DFT results

| Compound | Space group | Case | Theory | Remark | Result | observed |
|---|---|---|---|---|---|---|
| V2O5 | C2/m | - | r2SCAN+rVV10 | - | bulk elastic modulus 73 GPa | V2O5 (Pmmn): bulk modulus = 50 GPa |
| Sn7Sc4Sb4S24 | C2/m | - | HSE06+D3 | - | magnetic moment per atom 0.00 μB per atom | - |
| RhCo4 | I4/m | (2 3 1) slab | DFT (r2SCAN) | - | electron work function 4.71 eV | - |
| CuBe4N3 | R-3m | - | DFT (r2SCAN) | - | density ρ 3.82 g/cc; energy relative to competing phases 101 meV per atom; cohesive energy 5.10 eV/atom | - |
| RuTi4Ge | P21/m | - | DFT (r2SCAN) | the magnetic order is undecided | magnetic moment per atom 0.00 μB per atom | - |
| LaP2O6F | P-1 | - | r2SCAN+rVV10 | - | formation energy per atom -2.99 eV/atom | - |
| MnPoO3 | Pbca | - | r2SCAN+U | - | magnetic moment per atom 0.00 μB per atom | - |
| Zr3O7 | P-1 | - | r2SCAN+rVV10 | - | mean atomic volume 12.1 Å³/atom | - |